formula	symmetry	system	functional	remark	result
reaction cyclo[CH(SiCl3)CHCHCHCH]* → cyclo[CH(SiCl2)CHCHCHCH]* + Cl* on Ni/Si-terminated NiSi(010) (axes b < a < c)	-	-	harmonic transition-state theory on optB88-vdW//rev-vdW-DF2	the same calculation in rev-vdW-DF2 missed its lab check on barriers	log10 of the forward rate constant in s⁻¹ (200 °C) -1.9; log10 of the forward rate constant in s⁻¹ (300 °C) 0.7; log10 of the forward rate constant in s⁻¹ (400 °C) 2.6; log10 of the backward rate constant in s⁻¹ (300 °C, per site at unit coverages) -7.5; log10 of the reaction probability per collision from the gas (300 °C) -0.1
an antiparallel bilayer of PtS2 in AbC AcB stacking	-	under a vertical pressure of 1 GPa, sites lettered from the bottom, anions in capitals	rev-vdW-DF2	not checked against measurements; sensitive to the choice of valence shells	interlayer spacing between the facing atomic planes 2.671 Å
the reaction CH2NC(CH3)NC* + O* → CHNC(CH3)NC* + OH* on Rh(111)	-	-	harmonic transition-state theory on rev-vdW-DF2	this method missed its lab check on barriers	log10 of the forward rate constant in s⁻¹ (200 °C, per site at unit coverages) 3.3; log10 of the forward rate constant in s⁻¹ (300 °C, per site at unit coverages) 5.0; log10 of the forward rate constant in s⁻¹ (400 °C, per site at unit coverages) 6.2; log10 of the backward rate constant in s⁻¹ (300 °C, per site at unit coverages) 4.2
monoclinic HfZrO4	P2_1, no. 4	hydrogen substituting for oxygen (HO), ordered alloy structure, 2a position with a local environment of 2 Zr, 1 Hf and 1 O, site–neighbour distances averaging 2.21 Å	DD-RSH-CAM	this charge state isn't settled	distance from the H atom to its nearest neighbour, Zr (charge -2) 1.99 Å; displacement of the H atom from the lattice site (charge -2) 0.48 Å; distance from the H atom to its nearest neighbour, Zr (charge -3) 1.88 Å; displacement of the H atom from the lattice site (charge -3) 0.74 Å
Ge-substituted Pca2₁ Hf0.5Zr0.5O2, 9.38% of cation sites	-	cell and ions relaxed to zero stress, single Zr15Hf14Ge3O64 SQS cell	hybrid DFT (HSE06)	the polar phase is strongly distorted	mean static permittivity (at fixed strain) 27.9; static permittivity along the long axis a (at fixed strain) 19.3; static permittivity along b (at fixed strain) 31.2; static permittivity along the polar axis c (at fixed strain) 33.3
gas-phase dissociative ionization e⁻ + AlMe2(SiCl3) → AlMe(SiCl3) + CH3⁺ + 2 e⁻	-	-	B2GP-PLYP-D3(BJ)//ωB97X-D3(BJ)	not checked against measurements	thermochemical threshold energy at 0 K 13.16 eV
gas-phase dissociation Si(SiMe3)F3 → Si(SiMe3)F2 + F	-	-	PBE0-D3(BJ)//ωB97X-D3(BJ)	not checked against measurements	bond dissociation energy at 0 K 6.58 eV
1T-TiTe2	P-3m1, no. 164	structure optimized with r2SCAN	DFT (PBEsol)	without dispersion, so weakly bound layers or chains may lie too far apart; the lattice has imaginary phonons at 295 K in one or more functionals	ballistic conductance per area (across the (0001) plane) 0.143 ×10¹⁵ S/m²; ballistic conductance per area (across the (10-10) plane) 0.309 ×10¹⁵ S/m²; ballistic conductance per area (across the (11-20) plane) 0.316 ×10¹⁵ S/m²; ballistic conductance per area (across the (10-11) plane) 0.296 ×10¹⁵ S/m²
hexagonal SiC	P6_3mc, no. 186	4H, uniaxial compressive stress along [0001]	DFT (r2SCAN)	on a k-mesh that may miss the band edges	calculated band gap (at 21% compressive strain) 0.00 eV; calculated band gap (at 21.5% compressive strain) 0.00 eV; calculated band gap (at 22% compressive strain) 0.00 eV
amorphous In-Ga-Zn oxide (In:Ga:Zn = 10:1:1)	-	O atom (bonded to 3 In; 3.43 Å from the defect) at an O vacancy holding one H (charge +1; as H on metal; the missing O was bonded to 3 In; nearest metals In at 1.9 Å, In at 2.2 Å, In at 2.8 Å, In at 3.3 Å and In at 3.6 Å)	LAK on r²SCAN geometries	such values missed their lab check; a learned potential made the glass	quadrupole coupling C_Q of ¹⁷O 3.84 MHz
polar orthorhombic (Pca21) ZrO2 with Lu on 12.5% of the cation sites and Ta on 12.5% of the cation sites	-	stress-free, one quasi-random Zr24Lu4Ta4O64 cell, single domain, axis 1 the long one and 3 along the polarization as counted from fluorite	DFT (r2SCAN)	not checked against measurements	elastic constant C44 84 GPa; elastic constant C55 78 GPa; elastic constant C66 117 GPa
amorphous InGaZnO4 of low density (4.75 g/cm³)	-	O atom (bonded to 1 In and 2 Zn; 3.29 Å from the defect) at an O vacancy holding two H (charge 0; as two H on metals; the missing O was bonded to 2 In and 1 Ga; nearest metals Ga at 1.9 Å, In at 2.3 Å, In at 2.3 Å, In at 3.5 Å and Zn at 4.0 Å)	HSE06 on r²SCAN geometries	such values missed their lab check; a learned potential made the glass	quadrupole coupling C_Q of ¹⁷O 3.10 MHz
α-MoSi2	I4/mmm, no. 139	-	LAK	not checked against measurements	Fermi surface area summed over both spins 4.62 Å⁻²; mean Fermi velocity 6.40 ×10⁵ m/s; density of states at the Fermi level 0.0609 states/(eV atom)
interstitial H in amorphous In-Zn-O with an In/Zn atomic ratio of 2/1	-	structure 8, 168 atoms per cell	HSE06 (relaxed in HSE06) + transition-state theory with r²SCAN prefactors	a learned potential made the glass; the activation energy is too high, to judge by measurements; corrected for the glass's own relaxation	log10 of the defect's diffusivity in cm²/s (charge +1, at 100 °C) -18.0; log10 of the defect's diffusivity in cm²/s (charge +1, at 200 °C) -14.3; log10 of the defect's diffusivity in cm²/s (charge +1, at 300 °C) -12.0; log10 of the defect's diffusivity in cm²/s (charge +1, at 400 °C) -10.3
Ga dangling bond (backed by three N) with added F near the interface of SiO2 on the polar faces of Al0.25Ga0.75N	-	0.6 Å inside Al0.25Ga0.75N from interface 1, where its (0001) metal face meets SiO2	DFT (r2SCAN)	one site in one model; the site was built around H, so may be tight; a lower structure may be missing; the passivant also bonds to other atoms; not checked against measurements	passivation reaction energy (negative if exothermic) exchanging atoms with F2 molecules (Fermi level at mid-gap of Al0.25Ga0.75N) -3.76 eV; passivation reaction energy (negative if exothermic) from HF, releasing 1/2 H2 (Fermi level at mid-gap of Al0.25Ga0.75N) -0.95 eV
gaseous Ir(OAc)	-	name: (acetato)iridium	B2GP-PLYP-D3(BJ)//ωB97X-D3(BJ)	not checked against measurements; a ground state's spin is unsure	adiabatic ionization energy 7.64 eV; vertical electron affinity 1.29 eV
C2 on Al/Ni-terminated NiAl(110)	-	-	rev-vdW-DF2	this method missed its lab check	formation energy (against CH4(g) and H2(g)) 3.75 eV
La in place of Zr paired with a vacancy of O at the 180° domain wall on (010) in polar orthorhombic (Pca21) ZrO2	-	with the tetragonal pattern reversed and the polar layers in register, which is locally Pbca, charge +1, defect at (0, 0, 0) and (0.25, -0.25, 0.25) of the non-polar parent's cell, 3-fold O site, one defect per 54 Å² of wall, wall moving with oxygen crossing the cation plane	LDA on r²SCAN+rVV10 geometries	not checked against measurements; the defect's form is only metastable; uncorrected for its images' field, which can attract the wall	barrier for the wall to step through the defect (easier direction) 0.703 eV; barrier for the wall to step through the defect (harder direction) 0.858 eV; highest overall climb for the wall to pass the defect (easier direction) 0.837 eV; highest overall climb for the wall to pass the defect (harder direction) 0.899 eV
proton sitting on O at the 180° domain wall parallel to (010) in the polar orthorhombic Pca2₁ phase of ZrO2	-	tetragonal order reversed and polar layers in registry across the DW (local Pbca structure), defect charge +1, site (0.25, 0.75, 0.25) of the nonpolar reference cell, O site coordination 3, 1 defect/54 Å² of DW, DW propagation by O displacement across the cation plane	HSE06 on r²SCAN+rVV10 geometries	not checked against measurements	barrier for the same area of wall without the defect 0.768 eV
entrance-channel complex of SiCl3(CH2CH2CH3)(g) + Si(OH)2(OSiH3)2(g) → Si(OH)(OSiH3)2(OSiCl2(CH2CH2CH3))(g) + HCl(g)	-	singlet; second reactant: a molecular model of a geminal silanol; surface modeled: silica	r²SCAN-D4//ωB97X-D3(BJ)	not checked against measurements	enthalpy at 298 K relative to the separated reactants -21.7 kJ/mol
amorphous Al2O3 surface with an OH density of 7.2 nm⁻²	-	(ethylcyclopentadienyl)(pyrrolyl)ruthenium adsorbed, 1.11 nm² supercell, gas pressure 10 Pa	transition-state theory on ωB97M-V//r²SCAN+rVV10	not checked against measurements; one patch of a glass that a learned potential made; the slab has a lower form	log10 of the equilibrium fractional coverage by the intact molecule, ignoring reactions (250 °C) 0.0
amorphous multicomponent oxide with In, Ga and Zn cations in a mole ratio of 2:1:2	-	H atom (neighbours Zn at 1.61 Å (which has 2 O), In at 1.83 Å (4 O); nearest O at 2.48 and 2.81 Å) at an O vacancy holding one H (charge 0; as H on metal; the missing O was bonded to 2 In and 1 Zn; nearest metals Zn at 1.8 Å, In at 2.1 Å, In at 2.4 Å, Zn at 2.9 Å and Ga at 3.6 Å)	LAK on r²SCAN geometries	a learned potential made the glass; this form is never the stable one in HSE06	net s spin on the atom (in its PAW sphere) 0.018 electrons
rock salt MgO	-	germanium substituting for magnesium (GeMg), neutral charge state	PBEsol (partly with r²SCAN force constants) + T-matrix	not checked against measurements	resonant phonon-scattering frequency 4.6 THz
gas-phase protolysis Cu(acac)2 + N2H4 → Cu(NH2NH)(acac) + Hacac	-	Hacac: acetylacetone (enol), acac: acetylacetonate	PW6B95-D3(BJ)//ωB97X-D3(BJ)	the same calculation in ωB97M-V missed its lab check on activation energies; the saddle lies below the separated products	activation enthalpy at 298 K (from separated reactants, doublet path) 52.3 kJ/mol
anatase TiO2	I4_1/amd, no. 141	iron substituting for titanium (FeTi), charge +2, spin 2, about Cs symmetry, nucleus: O with 1 Fe at 1.78 Å and 2 Ti at 2.03 to 2.06 Å, 1.78 Å from the atom with the most spin	hybrid DFT (HSE06)	a lower, rearranged state exists	principal ¹⁷O hyperfine value (smallest in size) -7.00 MHz; principal ¹⁷O hyperfine value (middle in size) -10.3 MHz; principal ¹⁷O hyperfine value (largest in size) 10.8 MHz; core-polarization part of the isotropic ¹⁷O hyperfine coupling 0.91 MHz
gas-phase dissociative ionization e⁻ + TiF4(OMe2) → TiF4⁺ + Me2O + 2 e⁻	-	-	PBE0-D3(BJ)//ωB97X-D3(BJ)	not checked against measurements	thermochemical threshold energy at 0 K 14.87 eV
diamond cubic Si	-	nitrogen–carbon defect pair (N_{i}–C_{Si}), most stable configuration of each charge state	DD-r²SCAN	-	lowest principal value of the elastic dipole (positive if it expands the crystal) (charge 0) -23.9 eV; middle principal value of the elastic dipole (positive if it expands the crystal) (charge 0) -12.2 eV; highest principal value of the elastic dipole (positive if it expands the crystal) (charge 0) -1.4 eV
9R Li	R-3m, no. 166	structure optimized with r2SCAN	LAK	-	mean Fermi velocity 9.46 ×10⁵ m/s
amorphous Si3N4 with 4.3 NH2 and 4.3 NH per nm²	-	full inhibitor layer of butylamine (bound by BuNH2 → C4H11N*), 1.16 nm² cell, 1.7 molecules per nm²	r²SCAN+rVV10	this method missed its lab check on layers' densities and losses; another form might fill its gaps; one patch of a glass that a learned potential made; sensitive to the site; the slab has a lower form	mean reaction energy per molecule -0.84 eV; reaction energy of putting back the most weakly held molecule -0.66 eV
gas-phase dissociative ionization e⁻ + CH2=CHCN → C2H3 + CN⁺ + 2 e⁻	-	parent molecule: acrylonitrile	r²SCAN-D4//ωB97X-D3(BJ)	-	thermochemical threshold energy at 0 K 19.40 eV
α-quartz SiO2	P3221	vanadium (V, which isn't a vacancy) on Si's site, charge +1	DFT (r2SCAN)	such values missed their lab check; the frozen core may make Si's shifts 10 to 20% too large	initial-state Si 2p binding-energy shift from the perfect crystal (mean over 4 atoms 3.2 Å from the defect's centre) 1.11 eV
Ru(0001)-(2×2) with 0.25 ML of O in hcp sites	-	surface O atom (bonded to 3 Ru, and to Al of the adsorbate; 0.1 Å above the adsorbate-free surface's top heavy atom) beside intact adsorbed Al(NMe2)3, at a coverage of 0.99/nm²	r²SCAN on r²SCAN+rVV10 geometries	-	Bader charge of O (ground state) -1.20 e; Bader charge of O (with the core hole, counting its charge) -0.82 e